Computed values

Crystal & Symmetry & Functional & Plasma frequency along a [eV] & Plasma frequency along b [eV] & Plasma frequency along c [eV] & Highest plasma frequency of any direction [eV] \\
\hline
Lu$_{3}$Se$_{4}$ & No. 12 & r²SCAN+rVV10 & 3.27 & 4.00 & 3.29 & 4.00 \\
Po$_{2}$Te$_{3}$ & No. 166 & r²SCAN+rVV10 & 10.66 & 10.66 & 9.97 & 10.66 \\
HgCdZn & No. 15 & r²SCAN+rVV10 & 6.20 & 7.19 & 6.89 & 7.19 \\
TaAu$_{2}$ & No. 63 & r²SCAN+rVV10 & 2.39 & 2.69 & 5.80 & 5.80 \\
BiInSe$_{2}$ & No. 123 & r²SCAN+rVV10 & 4.90 & 4.90 & 5.38 & 5.38 \\
BiSb & Fm-3m & r²SCAN+rVV10 & 5.33 & 5.33 & 5.33 & 5.33 \\
TiTeS & No. 156 & r²SCAN+rVV10 & 2.04 & 2.04 & 0.54 & 2.04 \\
Sn$_{2}$SbAs$_{3}$ & No. 164 & r²SCAN+rVV10 & 8.29 & 8.29 & 8.32 & 8.32 \\
SbS2 & Fd-3m & r²SCAN+rVV10 & 3.40 & 3.40 & 3.40 & 3.40 \\
AuSn$_{2}$ & No. 164 & r²SCAN+rVV10 & 9.40 & 9.40 & 7.53 & 9.40 \\
KBaHgSbO$_{6}$ & No. 216 & r²SCAN+rVV10 & 2.57 & 2.57 & 2.57 & 2.57 \\
Cu3Se4 & P-3m1 & r²SCAN+rVV10 & 3.44 & 3.44 & 3.68 & 3.68 \\
TlSbAsO$_{6}$ & No. 149 & r²SCAN+rVV10 & 2.43 & 2.43 & 3.22 & 3.22 \\
Ag$_{4}$Sn & No. 87 & r²SCAN+rVV10 & 6.76 & 6.76 & 6.68 & 6.76 \\
GeTe$_{3}$ & No. 123 & r²SCAN+rVV10 & 7.96 & 7.96 & 8.13 & 8.13 \\
CaZr$_{3}$S$_{6}$ & No. 12 & r²SCAN+rVV10 & 4.10 & 4.21 & 1.85 & 4.21 \\
HgIn & No. 166 & r²SCAN+rVV10 & 9.13 & 9.13 & 9.55 & 9.55 \\
In$_{4}$Se$_{3}$S$_{2}$ & No. 12 & r²SCAN+rVV10 & 3.60 & 4.68 & 2.93 & 4.68 \\
TlSrSn$_{2}$O$_{6}$ & No. 225 & r²SCAN+rVV10 & 2.54 & 2.54 & 2.54 & 2.54 \\
LiSn$_{2}$S$_{4}$ & No. 227 & r²SCAN+rVV10 & 3.23 & 3.23 & 3.23 & 3.23 \\
HfGeSi & No. 43 & r²SCAN+rVV10 & 5.72 & 6.32 & 5.87 & 6.32 \\
YTiSi & P4/nmm & r²SCAN+rVV10 & 3.25 & 3.25 & 1.83 & 3.25 \\
CaHf$_{3}$S$_{6}$ & No. 12 & r²SCAN+rVV10 & 4.42 & 4.53 & 1.94 & 4.53 \\
PtHgZn & No. 107 & r²SCAN+rVV10 & 6.31 & 6.31 & 7.72 & 7.72 \\